Computed values

Calculations on a 2-QL In<sub>2</sub>S<sub>3</sub> film (α-In<sub>2</sub>Se<sub>3</sub> prototype) with AbBcA–BaCcB stacking and an octahedral–octahedral interface (ε<sub>xx</sub> = ε<sub>yy</sub> = +2%, atomic planes listed from the bottom, A/B/C for anions and a/b/c for cations) with rev-vdW-DF2 (remark: not checked against measurements) yield an interlayer spacing between the facing atomic planes of 2.842 Å, an electrostatic potential step (vacuum above minus below) of 4.0 mV, an interlayer shear mode of rigid layers of 16.5 cm-1, an interlayer breathing mode of rigid layers of 26.4 cm-1 and a mean electrostatic potential at the upper layer's atoms minus the lower's of 4.3 mV.